Simulation summary

Task: estimate the r2SCAN+rVV10 result for Ru3Se5F2 (Pca21).
Answer: largest site-resolved magnetic moment 0.71 μB, saturation magnetization 0.00 T and magnetic energy difference ΔE = E_other − EFM (lowest-energy other order) -83 meV per magnetic atom

Q: What does r2SCAN+U+rVV10 give for NaNi3O6 (C2/m) (remark: the magnetic order is undecided)?
A: The total magnetic moment per atom is 0.1 μB/atom.

Task: estimate the r2SCAN meta-GGA result for ZrNbMoN5 (P-1).
Answer: total magnetic moment per atom 0.0 μB/atom

Q: What does the RPA on formation and cohesion (on r2SCAN's orbitals) give for YNiSi (P-6m2)?
A: The RPA energy of formation ΔEf is -0.79 eV per atom and the RPA atomization energy per atom is 5.12 eV per atom.

Task: estimate the r2SCAN meta-GGA result for LaMn3C (R-3m).
Answer: crystallographic density Dx 6.77 g/cm^3, cohesive energy 4.07 eV per atom and Fermi-level density of states 0.609 per eV per atom

Task: estimate the r2SCAN meta-GGA result for LaNiMn2N3 (P212121).
Answer: crystallographic density Dx 6.35 g/cm^3, decomposition energy ΔEd (compound minus competing phases) 68 meV per atom, cohesive energy 4.96 eV per atom and Fermi-level density of states 0.13 per eV per atom

Task: estimate the r2SCAN+rVV10 result for Cr2InAs3 (Immm) (remark: the magnetic order is undecided).
Answer: total magnetic moment per atom 1.0 μB/atom

Task: estimate the PBEsol against the same mixture relaxed again result for Os3CuAl6 (P4/mmm) (compare: mixture).
Answer: ΔE vs. competing-phase mixture (PBEsol) 22 meV per atom